First-principles data

MnAl$_2$Ge (No. 63), (001) surface plane, slab thickness = 3.9 Å by PET-OMat-S (machine-learned potential) → surface energy 1.53 J/m2
Ge6TeSe5 (Cm), (010) surface, 11.9 Å film by SevenNet-0 (machine-learned potential) → surface energy 0.20 J/m2
InSb$_2$Se (No. 2), (010) surface plane, slab thickness = 13.9 Å by DFT (LDA) (remark: doubtful: it includes the strain energy of another functional's geometry) → surface energy 0.12 J/m2
CaHgBr2 (R-3m), (11-20) surface, 18.7 Å film by DFT-HSE06 (remark: doubtful: it includes the strain energy of another functional's geometry) → surface energy 0.27 J/m2
LaAgF$_4$ (No. 123), (101) surface plane, slab thickness = 13.2 Å by r²SCAN+D3(BJ) → surface energy 0.54 J/m2
InAl$_3$N$_2$P$_2$ (No. 156), (11$\bar{2}$0) surface plane, slab thickness = 7.0 Å by HSEsol (remark: doubtful: it includes the strain energy of another functional's geometry) → surface energy 0.19 J/m2
Li$_2$ZrO$_3$ (No. 65), (010) surface plane, slab thickness = 9.5 Å by DFT-HSE06 → surface energy 0.58 J/m2
HfTi3Bi2P2 (P3m1), (11-20) surface, 5.5 Å film by DFT-HSE06 (remark: doubtful: it includes the strain energy of another functional's geometry) → surface energy 1.43 J/m2
Ca2Au2Zn (P4/mbm), (100) surface, 3.7 Å film by PBEsol+D3 (remark: doubtful: it includes the strain energy of another functional's geometry) → surface energy 1.25 J/m2
InSnBr3 (R-3), (0001) surface, 14.2 Å film by DFT-HSE06 (remark: doubtful: it includes the strain energy of another functional's geometry) → surface energy 0.04 J/m2
CaGeSeO6 (P312), (11-20) surface, 9.8 Å film by DFT-PBEsol → surface energy 1.03 J/m2
Y5Cu4Al (P4/mmm), (101) surface, 10.1 Å film by DFT-HSE06 (remark: doubtful: it includes the strain energy of another functional's geometry) → surface energy 1.41 J/m2
Ag6Al (I4/mmm), (001) surface, 13.5 Å film by DFT-HSE06 (remark: doubtful: it includes the strain energy of another functional's geometry) → surface energy 0.78 J/m2
Zr2TaFe (P4mm), (110) surface, 10.9 Å film by DFT-r2SCAN → surface energy 1.84 J/m2
AlTiTaO$_6$ (No. 102), (100) surface plane, slab thickness = 6.9 Å by DFT-r2SCAN → surface energy 1.29 J/m2
WPtAu (No. 129), (100) surface plane, slab thickness = 5.5 Å by r²SCAN+SOC → surface energy 1.95 J/m2